At the r2SCAN+rVV10 level, the band of the Si-H stretch of SiH bonded to three Si (one mode per cell) at the reacting site before the step Cl* + H* → HCl(g) (at neighbouring atoms of two dimers in one row (Si-Cl and Si-H)) on otherwise clean Si0.75Ge0.25(001)-2×1 (simulation cell of 2.4 nm²) (remark: not checked against measurements) shows an infrared intensity (per cell, field normal to the surface) of 11 km/mol.

At the r2SCAN+rVV10 level, the band of the O-H stretch of hydrogen-bonded OH bonded to Si (the lower in wavenumber of 2 such; one mode per cell) at the reacting site after the step O-H* + SiMe3(NMe2) → O-SiMe3* + HNMe2 on α-quartz SiO2(0001) covered with geminal silanols at a density of 9.7 nm⁻² (simulation cell of 1.4 nm²) (remark: not checked against measurements; the product may have lower forms) shows an infrared intensity (per cell, field normal to the surface) of 6.6 km/mol.

According to rev-vdW-DF2, the band of the symmetric C-H stretch of CH3 bonded to Ga (mixed with the symmetric C-H stretch of CH3 bonded to Si; 2 modes per cell) at the reacting site after the step Ga(CH3)3(g) → Ga(CH3)2* + CH3* (at two bonded surface atoms (bare Si and bare Si)) on otherwise hydrogen-covered silicon (110) face (simulation cell of 1.3 nm²) (remark: not checked against measurements; the product may have lower forms) has an infrared intensity (per cell, field normal to the surface) of 8.0 km/mol.

According to DFT-PBEsol, the band of the Si-N stretch of NH bonded to Hf and Si (mixed with the motion of the slab's own bonds; twist of NH2 bonded to Hf and Si; 2 modes per cell) at the reacting site before the step N-Hf(NH2)(NMe2)2* + NH3 → N-Hf(NH2)2(NMe2)* + HNMe2 (earlier: Hf(NMe2)4 binds at N-H and loses NMe2 as HNMe2, then NH3 replaces the grafted group's NMe2 with NH2, releasing HNMe2) on β-Si3N4(0001) with NH2 and NH coverages of 6.0 and 6.0 nm⁻² (simulation cell of 1.5 nm²) (remark: not checked against measurements) has an infrared intensity (per cell, field normal to the surface) of 60 km/mol.

According to r2SCAN+rVV10, the band of the antisymmetric Hf-O stretch of O bonded to three Hf and W (mixed with the Hf-F stretch of F bonded to Hf and W; one mode per cell) at the reacting site after the step O-H* + WF6 → O-WF5* + HF on hydroxylated (-111) surface of monoclinic HfO2 with 2.3 terminal OH/nm² and 2.3 bridging OH/nm² (simulation cell of 1.3 nm²) (remark: not checked against measurements; other bonds also changed, which the equation doesn't show; the product may have lower forms) has an infrared intensity (per cell, field normal to the surface) of 2.0 km/mol.

According to DFT-PBEsol, the band of the Ga-O stretch of OH bonded to Ga (one mode per cell) at the reacting site after the step O-H* + O-AlCl2* → (O)2AlCl* + HCl (earlier: AlCl3 monomer binds at O-H and loses Cl as HCl) on amorphous InGaZnO4 with 6.9 OH per nm² (1.2 nm² cell) (remark: not checked against measurements; one small patch, and a learned potential made the glass; other bonds also changed, which the equation doesn't show; the product may have lower forms; rough, from few k-points) has an infrared intensity (per cell, summed over both in-plane directions) of 97 km/mol.

At the rev-vdW-DF2 level, the band of the symmetric Rh-C stretch of CH bonded to two C and Rh (mixed with the skeletal bend at CH bonded to two C and Rh; 2 modes per cell) at the reacting site before the step C5H5* + H* → CpH (earlier: CpH dissociates at a bond to H) on Rh(111) (clean) (simulation cell of 1.0 nm²) (remark: not checked against measurements) shows an infrared intensity (per cell, field normal to the surface) of 0.9 km/mol.

According to r2SCAN+rVV10, the band of the symmetric C-H stretch of CH3 bonded to Si (one mode per cell) at the reacting site after the step SiH3CH3(g) → SiH2CH3* + H* (at the two atoms of one dimer (bare Si and bare Si)) on clean Si0.25Ge0.75(001)-2×1 (2.5 nm² cell) (remark: not checked against measurements; the product may have lower forms) has an infrared intensity (per cell, field normal to the surface) of 0.0 km/mol.

At the r2SCAN+rVV10 level, the band of the up-and-down vibration of H bonded to three Ru (one mode per cell) at the reacting site after the step NH2* → NH* + H* (earlier: NH2 is adsorbed alone) on Ru(0001) (clean) (simulation cell of 1.0 nm²) (remark: not checked against measurements; the product may have lower forms) shows an infrared intensity (per cell, field normal to the surface) of 0.3 km/mol.

At the DFT-PBEsol level, the band of the bend of CH bonded to two C and Ru (mixed with the C-C stretch of CH bonded to two C and Ru; the 2nd highest in wavenumber of 5 such; 2 modes per cell) at the reacting site after the step O-H* + Ru(EtCp)2 → O-Ru(EtCp)* + EtCpH on OH-terminated α-Al2O3(0001) with 15.3 bridging OH nm⁻² (simulation cell of 1.4 nm²) (remark: not checked against measurements; the product may have lower forms; rough, from few k-points) shows an infrared intensity (per cell, summed over both in-plane directions) of 4.4 km/mol.

According to r2SCAN+rVV10, the band of the S-H stretch of weakly hydrogen-bonded SH bonded to Zn (one mode per cell) on cubic (zinc-blende) ZnS(110) with H2S adsorbed two-thirds molecularly and one-third dissociatively as SH and H, at one molecule per surface Zn site (simulation cell of 1.2 nm²) (remark: not checked against measurements) has an infrared intensity (per cell, field normal to the surface) of 6.3 km/mol.

According to DFT-PBEsol, the band of the bend of CH bonded to two C and Ru (mixed with the bend of CH bonded to two C; the 2nd highest in wavenumber of 6 such; one mode per cell) at the reacting site after the step RuCp2 → Ru(C5H5)* + C5H5* on Al(111) (clean) (simulation cell of 1.1 nm²) (remark: not checked against measurements; the product may have lower forms) has an infrared intensity (per cell, field normal to the surface) of 0.0 km/mol.